Simulation summary

1. monoclinic ordered Zr0.5Hf0.5S1.5Te0.5 in Cm: rev-vdW-DF2 cell volume per atom 24.6 Å3/atom
2. Pd3Cu13 in Amm2, neutral Pd-on-Cu antisite (site 5 of 7), 32-atom cell, Pd-rich: SevenNet-0 (machine-learned potential) defect formation energy 0.04 eV
3. (110) tetragonal Co3Ir4Ru surface in P4/mmm, 7.5 Å thick film: r²SCAN+rVV10 (remark: doubtful) average DOS within approximately ±0.2 eV of the Fermi level 0.982 states/eV per atom, spin polarisation in the vicinity of the Fermi level -37.06 %, maximum atom-resolved spin moment 2.189 Bohr magnetons
4. (10-10) hexagonal PdTiSi surface in P-62m, 14.7 Å thick film: hybrid DFT (HSE06) (remark: doubtful: it includes the strain energy of another functional's geometry) E_surf 2.14 J/m^2
5. Pt4Ni4Ga, (100) film, about 8 Å thick (on the ordered crystal's own axes), with Au for the outermost Ni: hybrid DFT (HSE06) vacuum work function 4.93 eV
6. La4Ni3O8 in I4/mmm, Zn substituting for Ni (site 1 of 2), 1 in 6: r²SCAN+rVV10 average DOS within approximately ±0.4 eV of the Fermi level 0.099 states/eV per atom, spin polarisation in the vicinity of the Fermi level 30.42 %, net μ_spin per cell 3.975 Bohr magnetons, maximum atom-resolved spin moment 0.884 Bohr magnetons
7. Pd3InAs in P1, neutral In vacancy (site 1 of 2), 30-atom cell: DFT (PBEsol) mean radial displacement of the defect's first coordination shell (positive outward) -0.118 angstrom, greatest distance moved by any host atom 0.390 angstrom
8. Nb2Pd9Zn in P4/mmm: hybrid DFT (HSE06) (remark: doubtful: the average over energy may be far from the value at the Fermi level itself, and can even change the other way) average DOS within approximately ±0.4 eV of the Fermi level 0.385 states/eV per atom